First-principles data

crystal  space group  system  theory  remark  result  experimental value
Cd2In4Sn2AsP7  Cm  -  r²SCAN+rVV10  -  density 4.91 g/cm^3; energy above the convex hull of competing phases 16 meV/atom; E_coh 3.25 eV/atom  -
BaSr7Ac8Ga8Ti8O48  F-43m  -  PBE0  -  formation energy per atom -3.06 eV/atom  -
α-NbO2  I41/a  -  r²SCAN  -  density 5.88 g/cm^3; energy above the convex hull of competing phases -20 meV/atom; E_coh 6.83 eV/atom  density 5.9 g/cm³ (tetragonal, theoretical density), cohesive energy 6.9272 eV per atom (tetragonal, 0 K)
Ba2FeSbO6  Fm-3m  (311) surface  r²SCAN+U  -  ionization energy 5.47 eV  -
Na2LiTaNb2O6  R3m, rhombohedral  (01-12) surface  r²SCAN  may be polar  γ_surf 1.74 J m⁻²  -
ScAlCO  P3m1  -  r²SCAN+rVV10  -  density 3.59 g/cm^3; energy above the convex hull of competing phases 12 meV/atom; E_coh 6.58 eV/atom  -
SrAgTeF  P4/nmm  -  r²SCAN  -  formation energy per atom -2.15 eV/atom  -
Na4PdPtO4  Pmmm  temperature: 300  Boltzmann equation in PET-MAD, on a structure that the potential relaxed and DFT didn't  -  isotropic average of the lattice thermal conductivity κl at room temperature from MLP-based BTE calculations 15.53 W/(m K); κL along the highest-κL direction (BTE, MLIP, 300 K) 34.41 W/(m K); κL along the lowest-κ direction at room temperature (MLIP, BTE) 3.82 W/(m K); κL,max/κL,min at room temperature (MLIP, BTE) 9.00; MLIP-BTE average κ_lat at room temperature with no isotope scattering 15.73 W/(m K); average fractional linewidth Γ/ω at room temperature from the phonon BTE with an ML potential 1.49 %  -
hexagonal Ni2Si  -  (11-20) surface, NSP calculation  r²SCAN  -  γ_surf 1.83 J m⁻²  -
WAs2Te2  R3m, rhombohedral  -  r²SCAN+rVV10  -  formation energy per atom -0.05 eV/atom  -
Fe2NiBe2Ga  P4/mmm  (001) surface  r²SCAN  -  work function φ 4.58 eV  -
Cu2CdGeTe3S  Cm  -  HSE06  -  calculated direct gap Eg^dir 0.83 eV; calculated band gap with SOC 0.63 eV  -
LiCd2  P6222, hexagonal  -  r²SCAN  -  density 6.53 g/cm^3; energy above the convex hull of competing phases 60 meV/atom; E_coh 1.40 eV/atom; D(EF) 0.28 per eV per atom  -
MnAl3Sb3Se  R3m  -  HSE06 with independent particles  -  electronic dielectric constant ε∞ (HSE06, IPA) 8.32; absorption coefficient α at λ = 248 nm from the HSE06 band structure 133.78 per μm  -
Mg4B6O13  I-43m  (211) surface  r²SCAN  -  γ_surf 1.46 J m⁻²  -
Na3NbO4  C2/m, monoclinic  -  HSE06  -  calculated bandgap 5.64 eV  -
Nd3Au3As4  I-43d, cubic  (110) surface  r²SCAN  4f levels left out  ionization energy 4.79 eV  -
CdGa2GeAs4  I-4, tetragonal  -  r²SCAN+rVV10  -  mean free path above which phonons carry half of the heat at room temperature (Boltzmann transport, r²SCAN) 195.1 nm; four-phonon scattering fraction for heat-carrying modes at room temperature from the Boltzmann transport equation with r2SCAN 10.7 %  -
Hg2Ta3Se6  Pc, monoclinic  -  r²SCAN+rVV10  -  mean atomic volume 23.6 Å³ per atom  -
BaAg3AlSi  P-6m2, hexagonal  -  PBEsol  -  mean atomic volume 20.7 Å³ per atom  -
La2NdTe3  P-62m, hexagonal  -  r²SCAN  -  mean atomic volume 34.2 Å³ per atom  -
AlSF  I-4m2  -  DD-r²SCANH  -  calculated bandgap 5.03 eV  -
gamma-TiCu  P4/nmm  (110) surface  r²SCAN  -  γ_surf 2.01 J m⁻²  -
AlHf2TaO8  I-42m  (105) surface  PBEsol  -  γ_surf 1.43 J m⁻²  -